First-principles data

trigonal Hf3Sn2S3Se7 (space group No. 156), neutral selenium monovacancy (site 5 of 7), 45-atom supercell, referenced to the pure elements by rVV10 -> defect formation enthalpy ΔH_f 0.91 eV
smirnite (Bi2TeO5), hafnium incorporated on the bismuth sublattice (3-fold site), 1 out of 8 by LDA (remark: doubtful: it includes the strain energy of another functional's geometry) -> substitutional energy -5.54 eV